Compound; System; Method; Remark; Adsorption energy for molecular (undissociated) adsorption, negative if favourable [eV]
amorphous SiO2 surface bearing 4.1 OH groups per nm²; "HfCl4 adsorbed on a full inhibitor layer of butylphosphonic acid (bound by BuPO3H2 + OH* → PC4H10O3* + H2O; 3.4 per nm²), less one molecule per cell,, slab cell with a surface area of 1.45 nm²"; ωB97M-V//r2SCAN+rVV10; "not checked against measurements; one patch of a glass that a learned potential made; the slab has a lower form"; -2.63